Simulation summary

AbbA BcA-stacked ZrSSe/GaSe heterobilayer with ZrSSe on top (Se-Zr-S from the bottom), stacking notation starts at the bottom, capitals mark anions, common in-plane lattice imposed on the layers; rev-vdW-DF2 (remark: not checked against measurements); dipole potential step (upper vacuum relative to lower vacuum) -63.0 mV; frequency of the shearing vibration between rigid layers 15.9 cm-1; rigid-layer breathing mode frequency 31.0 cm-1
bilayer of HfSSe (S-Hf-Se from the bottom) on HfS2 in AbC AcB stacking, stacking notation starts at the bottom, capitals mark anions, common in-plane lattice imposed on the layers; rev-vdW-DF2 (remark: not checked against measurements); dipole potential step (upper vacuum relative to lower vacuum) 36.4 mV; frequency of the shearing vibration between rigid layers 12.7 cm-1; rigid-layer breathing mode frequency 30.2 cm-1